Calculated properties

gaseous BCl3(NH3), name: amminetrichloroboron
functional: binary-encounter-Bethe (BEB) theory on G0W0 levels//ωB97X-D3(BJ)
remark: not checked against measurements
electron ionization (EI) cross-section peak energy: 69 eV

gaseous SiHBr3, name: tribromosilane
functional: binary-encounter-Bethe (BEB) theory on G0W0 levels//ωB97X-D3(BJ)
remark: not checked against measurements
electron ionization (EI) cross-section peak energy: 61 eV

gaseous Mg(OH)(OtBu), name: (tert-butoxo)(hydroxo)magnesium
functional: binary-encounter-Bethe (BEB) theory on G0W0 levels//ωB97X-D3(BJ)
remark: not checked against measurements
electron ionization (EI) cross-section peak energy: 75 eV

gaseous GaMe, name: methylgallium
functional: binary-encounter-Bethe (BEB) theory on G0W0 levels//ωB97X-D3(BJ)
remark: not checked against measurements
electron ionization (EI) cross-section peak energy: 66 eV

gaseous Si(vinyl), name: vinylsilicon
functional: binary-encounter-Bethe (BEB) theory on G0W0 levels//ωB97X-D3(BJ)
remark: not checked against measurements
electron ionization (EI) cross-section peak energy: 60 eV

gaseous SnCl(OH)3, name: chlorotrihydroxotin
functional: binary-encounter-Bethe (BEB) theory on G0W0 levels//ωB97X-D3(BJ)
remark: not checked against measurements
electron ionization (EI) cross-section peak energy: 82 eV

gaseous GaMe3(OMe2), name: (dimethyl ether)trimethylgallium
functional: binary-encounter-Bethe (BEB) theory on G0W0 levels//ωB97X-D3(BJ)
remark: not checked against measurements
electron ionization (EI) cross-section peak energy: 75 eV

gaseous Si(O)Me, name: methyloxosilicon
functional: binary-encounter-Bethe (BEB) theory on G0W0 levels//ωB97X-D3(BJ)
remark: not checked against measurements
electron ionization (EI) cross-section peak energy: 74 eV